Q: What does RPBE//rev-vdW-DF2 give for an adlayer of dmap on Al/Cu-terminated θ-CuAl2(101) (1.41 nm² cell, dmap: 1-dimethylamino-2-propoxide) (remark: not checked against measurements; the surface itself rearranges; at best metastable in rev-vdW-DF2; lies above a mixture of thinner and denser layers in rev-vdW-DF2)?
A: The mean formation energy per adsorbate (2.8 per nm², against CH4(g), H2O(g), NH3(g) and H2(g)) is 5.84 eV.

Task: estimate the r2SCAN+rVV10//rev-vdW-DF2 result for an adlayer of OH on Al-terminated NiAl(100) (1.0 nm² cell) (remark: not checked against measurements).
Answer: mean formation energy per adsorbate (1.0 per nm², against H2O(g) and H2(g)) -2.04 eV, mean formation energy per adsorbate (4.0 per nm², against H2O(g) and H2(g)) -2.07 eV, mean formation energy per adsorbate (6.0 per nm², against H2O(g) and H2(g)) -2.05 eV, mean formation energy per adsorbate (8.0 per nm², against H2O(g) and H2(g)) -1.95 eV, mean formation energy per adsorbate (10.0 per nm², against H2O(g) and H2(g)) -1.92 eV and mean formation energy per adsorbate (12.1 per nm², against H2O(g) and H2(g)) -1.91 eV

Q: What does optB88-vdW//rev-vdW-DF2 give for CH₃C adlayer/Al-terminated D0₂₃-ZrAl₃(110) (1.47 nm² of surface per periodic cell) (remark: not checked against measurements)?
A: The mean formation energy per adsorbate (0.7 per nm², against CH4(g) and H2(g)) is 1.89 eV, the mean formation energy per adsorbate (2.7 per nm², against CH4(g) and H2(g)) is 1.99 eV, the mean formation energy per adsorbate (4.1 per nm², against CH4(g) and H2(g)) is 2.01 eV, the mean formation energy per adsorbate (5.4 per nm², against CH4(g) and H2(g)) is 2.07 eV and the mean formation energy per adsorbate (6.8 per nm², against CH4(g) and H2(g)) is 2.15 eV.